Simulation summary

At the r²SCAN+SOC level, a (110)-oriented ZrPtZnIn surface (space group F4̄3m, cubic) (6.9 Å film) shows a D(E) averaged from about 0.2 eV below to about 0.2 eV above EF of 0.594 states/eV per atom.